First-principles data

At the SevenNet-l3i5 (machine-learned potential) level, BaGe7As10P2 (P-1) shows a polycrystalline shear modulus in the Voigt-Reuss-Hill approximation of 13.01 GPa, a Hill Young's modulus E$_{H}$ of 33.59 GPa, a frequency of the highest optical mode at Γ in the computed cell of 317.3 cm-1, a BaGe$_{7}$P$_{12}$–BaGe$_{7}$As$_{12}$ mixing energy (R$\bar{3}$ endmembers as reference) of 10.64 meV/atom, a polycrystalline Poisson's ratio ν (Hill average) of 0.291 and a longitudinal sound velocity v$_{l}$ (polycrystalline) of 3.019 km s⁻¹.
According to DFT-PBEsol, the (11$\bar{2}$0) surface plane of intermetallic RuCo$_{3}$ (P$\bar{6}$m2) (t$_{film}$ = 6.4 Å) has an E$_{vac}$ − E$_{F}$ of 4.54 eV.